Simulation summary

| formula | case | theory | result |
|---|---|---|---|
| gas-phase reaction Ru(C2H5)Cp(CO)2 + Si(NH2)(OSiH3)3 → Ru(NHSi(OSiH3)3)Cp(CO)2 + C2H6 | second reactant: a molecular model of an amino group on oxide; surface modeled: silicon oxynitride | ωB97X-D3(BJ) | molar entropy of the transition structure for elementary step 3 of 3 on the singlet PES relative to the separated reactants (298 K, 1 bar) -196.8 J/(mol K); ZPE(TS) − ΣZPE(separated reactants) for step 3 of 3 on the singlet path 2.2 kJ mol⁻¹ |
| gas-phase reaction Ru(cyclo[CHCHCHCHN])(EtCp) + Si(OH)3(Si(OH)3) → Ru(cyclo[CHCHCHCHN])(Si(OH)3) + Si(OH)3(cyclo[C(CH2CH3)CHCHCHCH]) | second reactant: a molecular model of an oxygen vacancy, which is an Si-Si bond; surface modeled: silica | ωB97X-D3(BJ) | molar entropy of the transition structure for elementary step 2 of 2 on the singlet PES relative to the separated reactants (298 K, 1 bar) -231.3 J/(mol K); ZPE(TS) − ΣZPE(separated reactants) for step 2 of 2 on the singlet path 5.3 kJ mol⁻¹ |
| the gas-phase ligand exchange Ir(CH2CHCH2)(CO)3 + Zn(C2H5)2 → Ir(C2H5)(CO)3 + Zn(CH2CHCH2)(C2H5) | - | ωB97X-D3(BJ) | TS entropy at 298 K and 1 bar relative to the separated reactants, singlet path -191.8 J/(mol K); zero-point vibrational energy contribution to the TS enthalpy relative to the separated reactants, singlet path 0.6 kJ mol⁻¹ |
| gas-phase reaction Hf(CH3)2Cp2 + HOSiH2OSiH2OH → Hf(OSiH2OSiH2OH)(CH3)2Cp + CpH | path: direct proton transfer from the second OH; second reactant: a molecular model of a pair of neighbouring silanols; surface modeled: silica | ωB97X-D3(BJ) | molar entropy of the transition structure for elementary step 2 of 2 on the singlet PES relative to the separated reactants (298 K, 1 bar) -211.4 J/(mol K); ZPE(TS) − ΣZPE(separated reactants) for step 2 of 2 on the singlet path -3.7 kJ mol⁻¹ |